MoReS4 (space group Pmma)
functional: DFT-LDA
D(E) averaged from about 0.4 eV below to about 0.4 eV above E_F: 0.410 states/eV per atom

TaWMo2Si8 (space group I-4m2), +3% biaxial strain in the (001) plane, other dimensions held
functional: GGA-PBE
remark: doubtful: the average over energy may be far from the value at the Fermi level itself, and can even change the other way
D(E) averaged from about 0.4 eV below to about 0.4 eV above E_F: 0.261 states/eV per atom